{"formula": "ferroelectric orthorhombic hafnium(IV) oxide", "case": "Al_Hf-Si_Hf, charge -1, C1 symmetry, local vibrational mode: the 3rd highest of 3", "xc": "PBEsol at r²SCAN's lattice", "remark": "its lab check passed, but had no case like this; may lie within the host's longitudinal optical band", "harmonic vibrational frequency [cm^-1]": 806}
{"formula": "Ru(0001), with a quarter layer of O in hcp hollows (2×2)", "case": "band of the symmetric Ru-O stretch of O bonded to Al and three Ru (one mode per cell) at the reacting site after the step AlMe3 → AlMe2* + Me*, 1.0 nm² cell", "xc": "rev-vdW-DF2", "remark": "not checked against measurements; the product may have lower forms", "surface-normal component of the infrared intensity per cell [km/mol]": 0.8}
{"formula": "Ga at an Ru site in a-Ru50Ti50", "case": "site-averaged", "xc": "PBEsol on r²SCAN geometries", "remark": "the same calculation in r2SCAN missed its lab check; a learned potential made the glass; sites were chosen for an easy hop of the host's atom", "difference in vacancy-mediated diffusion activation energy from Ru self-diffusion, taken as barrier difference less vacancy binding energy [eV]": -0.17}
{"formula": "CH3N* → CH3* + N* on the Al-terminated NiAl(100) surface", "xc": "RPBE//rev-vdW-DF2", "remark": "not checked against measurements", "reaction energy with each species adsorbed separately [eV]": -0.83}
{"formula": "hydroxyl-covered wurtzite-type ZnO(0001) bearing 5.6 bridge-bonded OH groups per square nanometer", "case": "Ga atom (in C2H7GaNO; bonded to O and N, and to 2 O of the surface) of the adsorbed product of the step O-Ga(NMe2)2* + H2O → O-Ga(NMe2)(OH)* + HNMe2 (earlier: Ga(NMe2)3 monomer binds at O-H and loses NMe2 as HNMe2), adsorption density 0.92 nm⁻²", "xc": "r²SCAN on r²SCAN+rVV10 geometries", "remark": "the slab has an unscreened polarization field; the product may have lower forms", "Ga Bader charge (ground state) [e]": 1.82, "net Bader charge of the core-ionized gallium atom, core-hole charge included [e]": 2.19, "adsorbate's uptake of Bader electrons in response to core ionisation (overstates the charge transfer)": 0.37}
{"formula": "gaseous ZrCl3(dmae)", "case": "name: trichloro(2-dimethylaminoethoxo)zirconium", "xc": "binary-encounter-Bethe (BEB) theory on Hartree-Fock orbitals with an ωB97M-V threshold", "remark": "not checked against measurements", "total cross section for ionization by electron impact at 12 eV [Å²]": 0.230, "total cross section for ionization by electron impact at 15 eV [Å²]": 2.47, "total cross section for ionization by electron impact at 20 eV [Å²]": 8.00, "total cross section for ionization by electron impact at 30 eV [Å²]": 16.3, "total cross section for ionization by electron impact at 50 eV [Å²]": 23.6, "total cross section for ionization by electron impact at 70 eV [Å²]": 25.4}
{"formula": "the aqueous cleavage of the Al-N bond of AlF2(H2O)-NHAl(OH)2(H2O) (a cluster model of AlN) by OH⁻", "case": "3 further explicit waters, etchant at 1 mol/L, hydrolysis", "xc": "B3LYP-D4/C-PCM", "remark": "this method missed its lab check; the metal has fewer neighbors than in many solids, so may react far more easily than its film; the metal may hold too few waters; ωB97M-V's barriers on metals are below measured ones; forms with a further bridge, which can be much lower, were left out", "Gibbs free energy rise ΔG (25 °C, between the two barrier-defining points of ωB97M-V) [kJ/mol]": 37.1}
{"formula": "HfSSe/HfS2 van der Waals bilayer in AbC AbC stacking, upper HfSSe layer with S facing HfS2, Se facing vacuum and Hf in between", "case": "stacking sequence read from the bottom up, capital letters denote anions, lattice-matched by strain", "xc": "HSE06 on r²SCAN+rVV10 geometries", "remark": "not checked against measurements", "Γ-point valence band edge referenced to the upper vacuum level [eV]": -6.286, "layer-projected weight of the valence band maximum (VBM) on layer 1 from the bottom [%]": 0.00, "layer-projected weight of the valence band maximum (VBM) on layer 2 from the bottom [%]": 100, "E_CBM(M) − E_vac (top side) [eV]": -4.934, "contribution of layer 1 from the bottom to the conduction band minimum [%]": 80, "contribution of layer 2 from the bottom to the conduction band minimum [%]": 20}
{"formula": "ZrO2 with the monoclinic P21/c structure, Nd acceptors on 6.25% of the cation sublattice, O-site vacancies (1.56%) providing charge compensation", "case": "epitaxial constraint: polar phase (001), biaxial strain -2%, orientation of lowest energy for this phase, 1 SQS, Zr30Nd2O63", "xc": "LDA", "remark": "not checked against measurements", "film energy relative to the polar orthorhombic phase (Pca2_1) film [meV per formula unit]": -5.5}
{"formula": "tetraboron carbide", "sg": "Cm", "case": "Mn_i", "xc": "DD-RSH-CAM", "remark": "a lower state may be missing; this method missed its lab check on levels", "emission FWHM at room temperature for electron capture in charge state +2 [eV]": 0.38}
{"formula": "Rh interstitial in a-Ta2O5", "case": "charge state 0, averaged over the lowest-energy site in each cell", "xc": "PBEsol on r²SCAN geometries", "remark": "not checked against measurements; a learned potential made the glass", "solution energy with respect to elemental bulk Rh [eV]": 2.62, "solution energy relative to a free Rh atom [eV]": -4.05}
{"formula": "[Au(C3H2O4)(OH)]2− in water", "case": "linear, singlet, ligand bound by 1 carboxyl O; ligand, in any protonation state: malonate", "xc": "B3LYP-D4/C-PCM with no outer waters", "r(Au–O_carboxyl) [Å]": 2.051, "Au–O distance to the hydroxido ligand [Å]": 2.012}
{"formula": "the reaction CH2C* → CHC* + H* on Ni/Si-terminated NiSi(010) (axes b < a < c)", "xc": "harmonic transition-state theory on RPBE//rev-vdW-DF2", "log10(kf/s⁻¹) at 200 °C": -1.0, "log10(kf/s⁻¹) at 300 °C": 1.5, "log10(kf/s⁻¹) at 400 °C": 3.3, "log10 of the reverse rate constant in s⁻¹ at 300 °C, per site at unit coverages": 7.1}
{"formula": "splitting of surface-bound AlH(acac) into AlH* and acac* at Pt(111)", "case": "acac: acetylacetonate", "xc": "harmonic transition-state theory on rev-vdW-DF2", "remark": "this method missed its lab check on barriers; a pose with a barely broken bond is lower; DFT didn't follow the whole path", "log10(kf/s⁻¹) at 200 °C": -0.2, "log10(kf/s⁻¹) at 300 °C": 2.3, "log10(kf/s⁻¹) at 400 °C": 4.1}
{"formula": "a-GaZnO (Ga:Zn = 2:1)", "case": "Zn atom (neighbours O at 1.96, 1.98, 2.01 and 2.05 Å; nearest metal Ga at 2.71 Å; 6.53 Å from the defect) at an O vacancy holding one H (charge 0; as H on metal; the missing O was bonded to 2 Ga and 1 Zn; nearest metals Ga at 1.6 Å, Zn at 1.8 Å, Ga at 3.0 Å, Zn at 3.3 Å and Ga at 3.4 Å)", "xc": "r²SCAN", "remark": "a learned potential made the glass; this form is never the stable one in HSE06", "s-orbital spin population in the atom's PAW sphere [electrons]": 0.001, "on-site p spin magnetisation within the PAW radius [electrons]": 0.000, "net spin of d character in the atom's projector augmented-wave sphere [electrons]": 0.002}
{"formula": "TaC", "sg": "Fm-3m", "case": "free-standing 1.27 nm diameter [110] nanowire, 36 atoms per repeat, as Ta18C18", "xc": "RPBE on rescaled r²SCAN geometries", "remark": "not checked against measurements", "excess energy with respect to bulk at 0 K [eV/atom]": 0.629, "surface excess energy based on nominal area at 0 K [J/m²]": 2.84}
{"formula": "surface-hydroxylated m-ZrO2(001) (7.5 OH_br/nm²)", "case": "surface Zr atom (bonded to 6 O, and to N of the adsorbate; 1.0 Å below the adsorbate-free surface's top heavy atom) beside the adsorbed product of the step O-H* + Hf(NMe2)4 → O-Hf(NMe2)3* + HNMe2, adsorption density 0.93 nm⁻²", "xc": "r²SCAN ΔSCF on r²SCAN+rVV10 geometries", "remark": "its lab check passed, but had no case like this; the product may have lower forms; less sure for a transition metal in a compound", "zirconium 3d5/2 core-electron binding energy shift (ΔCEBE) from the same level in the substrate [eV]": -0.15, "initial-state component of the Zr 3d5/2 binding energy shift with respect to the substrate line [eV]": -0.16, "final-state contribution to the Zr 3d5/2 core-level shift relative to the substrate peak [eV]": 0.01}
{"formula": "clean anatase TiO2(101)", "case": "Si atom (bonded to 3 C and Cl) of intact adsorbed SiMe3Cl, adsorption density 0.86 nm⁻²", "xc": "r²SCAN+rVV10", "remark": "at best metastable, as a reacted form is lower", "shortest Si-C bond distance [Å]": 1.85, "longest Si–C bond length [Å]": 1.87, "d_Si-Cl [Å]": 2.12, "Δz above the uppermost heavy atom of the adsorbate-free surface [Å]": 2.9}
{"formula": "fluorinated (0001)-oriented alpha-phase Al2O3, fluorine areal density 15.3×10¹⁴ cm⁻²", "case": "ligand transfer F* + SiH2Cl2 → Cl* + SiH2FCl, which hands Cl to a top Al atom (originally bonded to 3 O and 3 F), 1.37 nm^2 surface supercell", "xc": "r²SCAN+rVV10", "atomic charge of the reacting F atom at the transition state from Bader analysis [e]": -0.93, "atomic charge of the reacting Si atom at the transition state from Bader analysis [e]": 2.92, "atomic charge of the reacting Cl atom at the transition state from Bader analysis [e]": -0.74}
{"formula": "non-crystalline GeSe", "case": "one N2 molecule, at one cell's bottleneck, in a ring of 9 Ge and 6 Se atoms, centred 2.09 Å from the nearest atom of the undisturbed glass, closest contact N to Ge 2.50 Å", "xc": "PBE0-D3(BJ) on r²SCAN+rVV10 geometries", "remark": "not checked against measurements; a learned potential made the glass; a lower path may be missing; the top is approximate, as no saddle converged", "Ea for permeation (highest transition state on the easiest route through the glass vs. the free gas) [eV]": 1.86, "percolation barrier for diffusion through the glass, measured from the deepest site [eV]": 1.61}
{"formula": "interstitial O at the (11-21)[1-100] symmetric tilt grain boundary in hcp Ti", "case": "one O atom per 0.25 nm² of boundary, pulled along its normal at 0 K with the lateral lattice held, 36-site bicrystal 5.1 Å across at its narrowest with boundaries 13 Å apart", "xc": "RPBE", "remark": "not checked against measurements; a lower structure of the boundary may exist; the cell's two boundaries interact; the boundary hardly binds this guest, so it's unlikely to reach this coverage; a rearranged structure's, as it gave way in part first, so it may depend much on the loading steps; usually a few % past an instability", "ideal tensile strength (maximum normal stress) [GPa]": 15.6}
{"formula": "GaN(10-10) with every surface Ga capped by one NH2 and every surface N by one H", "case": "reaction NH2* + HCOOH → O2CH* + NH3 (surface group's replacement), slab area 0.99 nm² per cell", "xc": "r²SCAN+rVV10", "remark": "not checked against measurements; a barrierless path may exist; a higher saddle may lie on the way; the saddle covers only a later part of the step", "forward activation energy Ea (from the initial state) [eV]": 0.89, "transition-state energy relative to the separated reactants [eV]": -0.45}
{"formula": "4H-carborundum", "case": "Ga_Si-H_i, 4H polytype, charge -1, spin 1/2, on the quasi-cubic site of Si, about Cs symmetry, nucleus: C with 4 Si at 1.88 to 1.91 Å, 2.3 Å from the atom with the most spin", "xc": "PBEsol on HSE06 geometries", "remark": "this charge is never the stable one", "isotropic ¹³C hyperfine coupling constant [MHz]": 17.6, "dipolar ¹³C hyperfine coupling constant T (A∥ = a_iso + 2T) [MHz]": 3.84, "∫(ρ↑ − ρ↓) dV over the atom's Voronoi cell [electrons]": 0.037}
{"formula": "the gas-phase ion-pair formation e⁻ + TeMe(NHtBu) → TeMe⁻ + NHtBu⁺ (rearranged) + e⁻", "xc": "ωB97M-V//ωB97X-D3(BJ)", "remark": "not checked against measurements", "thermochemical threshold at 0 K [eV]": 5.29}
{"formula": "clean (110) surface of InSb", "case": "reaction PH3(g) → PH2* + H* (dissociative adsorption; PH2 goes to the In atom and H to the Sb atom) at two bonded surface atoms (bare In and bare Sb), periodic surface cell, 1.80 nm²", "xc": "RPBE//r²SCAN+rVV10", "remark": "r2SCAN+rVV10 missed its lab check on barriers", "activation energy from the adsorbed state [eV]": 1.47, "transition-state energy relative to the separated reactants [eV]": 1.34, "backward reaction barrier [eV]": 1.10}
{"formula": "amorphous SiO2 film surface carrying 4.1 fluorine atoms per nm²", "case": "etch step (*O)SiF3 + CF3(g) → *OCF3 + SiF3(g) (CF3• breaking the last Si-O back bond, from the O side; once the site has reacted with 1 HF), one Si at the site coordinated before the step to F at 1.56, 1.56 and 1.57 Å and O at 1.60 Å, 1.45 nm² simulation cell", "xc": "HSE06-D3(BJ)//r²SCAN+rVV10", "remark": "not checked against measurements; one patch of a glass that a learned potential made; one site of one small amorphous model; the surface is metastable, as it has a lower form", "binding energy of the reactant on the surface before reaction (negative if bound) [eV]": -0.09, "reaction energy from the separated reactants to the separated products [eV]": 1.49, "final-state energy before desorption, relative to the separated reactants [eV]": 1.65}
{"formula": "amorphous In-Ga-Zn-O (In:Ga:Zn = 4:2:3)", "case": "O atom (bonded to 3 In and 1 Zn; 3.63 Å from the defect) at an O vacancy with one H 2.2 Å away (charge -1; as H on metal; the missing O was bonded to 2 In and 2 Ga; the metals nearest to the vacant site are In at 1.5 Å, Zn at 1.7 Å, In at 2.3 Å, Ga at 2.8 Å and Ga at 3.7 Å)", "xc": "HSE06 on r²SCAN geometries", "remark": "such values missed their lab check; a learned potential made the glass; metals trap two of the electrons, and in HSE06 such forms are almost never as stable as charge +1", "¹⁷O NMR quadrupolar coupling parameter C_Q [MHz]": 2.43}
{"formula": "WS2", "case": "recoiling W atom, 2H polytype, bonded to 6 S, 150-atom cell at 0 K, at r2SCAN+rVV10's lattice, kicked about 3° off [0001], 48° from pointing at a bonded neighbour, on a line that passes 0.2 Å from the S atom 4.7 Å ahead, one trajectory after a recoil of 15.7 eV", "xc": "r²SCAN", "remark": "not checked against measurements; run without spin, though a magnetic state lies lower", "excess energy of the relaxed damaged cell over the undamaged cell [eV]": 8.28}
{"formula": "C dangling bond back-bonded to three Si atoms near the interface of SiO2 on the polar (0001) and (000-1) faces of 4H-SiC", "case": "0.8 Å into the 4H-SiC from interface 2, the C face, (000-1), of 4H-SiC against SiO2, total charge 0, reaction: C-H + HF → C-F + H2", "xc": "HISS", "remark": "one path at one site in one model; not checked against measurements", "forward energy barrier [eV]": 5.39, "activation energy for the reverse reaction, Ea,r [eV]": 3.09, "total-energy change from initial to final state [eV]": 2.30}
{"formula": "the gas-phase protolysis ReCl5 + (CH3)2NNH2 → Re(CH3N(CH3)NH)Cl4 + HCl", "xc": "transition-state theory with Eckart tunneling on PBE0-D3(BJ)//ωB97X-D3(BJ)", "remark": "the same calculation in ωB97M-V missed its lab check on rates; overstated, as the saddle lies below the reactants; strong spin-orbit coupling is left out", "log10 of the high-pressure-limit rate constant (cm³ molecule⁻¹ s⁻¹) at 100 °C": -9.5, "log10 of the high-pressure-limit rate constant (cm³ molecule⁻¹ s⁻¹) at 200 °C": -9.5, "log10 of the high-pressure-limit rate constant (cm³ molecule⁻¹ s⁻¹) at 300 °C": -10.0, "log10 of the high-pressure-limit rate constant (cm³ molecule⁻¹ s⁻¹) at 400 °C": -10.6}
{"formula": "gas-phase formation of Mo(NH2NH)F4 and HF from MoF5 and N2H4 by protonolysis", "xc": "transition-state theory with Eckart tunneling on ωB97M-V//ωB97X-D3(BJ)", "remark": "this method missed its lab check on rates; overstated, as the saddle lies below the reactants", "log10 of the high-pressure-limit rate constant (cm³ molecule⁻¹ s⁻¹) at 100 °C": -10.3, "log10 of the high-pressure-limit rate constant (cm³ molecule⁻¹ s⁻¹) at 200 °C": -11.3, "log10 of the high-pressure-limit rate constant (cm³ molecule⁻¹ s⁻¹) at 300 °C": -11.9, "log10 of the high-pressure-limit rate constant (cm³ molecule⁻¹ s⁻¹) at 400 °C": -12.4}
{"formula": "amorphous In-Ga-Zn-O (In:Ga:Zn = 5:1:3)", "case": "In atom (neighbours O at 2.14, 2.21, 2.21, 2.22, 2.22 and 2.46 Å; nearest metal Zn at 3.05 Å), undefected host, quenched structure no. 5", "xc": "HSE06 ΔSCF on r²SCAN geometries", "remark": "not checked against measurements; a learned potential made the glass", "In 3d core-level binding energy shift relative to the In average in the defect-free film [eV]": 0.14}